First-principles data

compound	case	functional	remark	lower limit of the common logarithm of the Mo(110)-to-SiO$_2$ uptake-rate ratio at 150 °C	lower limit of the common logarithm of the Mo(110)-to-SiO$_2$ uptake-rate ratio at 250 °C	lower limit of the common logarithm of the Mo(110)-to-SiO$_2$ uptake-rate ratio at 350 °C	log10(uptake rate on Mo(110) / uptake rate on SiO$_2$) at 150 °C, upper limit	log10(uptake rate on Mo(110) / uptake rate on SiO$_2$) at 250 °C, upper limit	log10(uptake rate on Mo(110) / uptake rate on SiO$_2$) at 350 °C, upper limit
clean Mo(110) vs. amorphous SiO$_2$ with 4.1 OH/nm²	initial uptake of Mo(CO)6 after the inhibitor CF3COOH (100 Pa; a full layer wherever it stays), gas-phase precursor at a pressure of 10 Pa	transition-state theory on rev-vdW-DF2//r2SCAN+rVV10 (no better than guessing on published processes)	this method missed its lab check on sticking probabilities; first steps on ideal surfaces, not a film's selectivity; one patch of a glass that a learned potential made; the limits are for a further step that takes 1 s or no time; the slab has a lower form; this approach missed its lab check on selectivity; uptake on Mo(110) is rough	-9.9	-10.8	-11.5	-6.0	-5.5	-5.1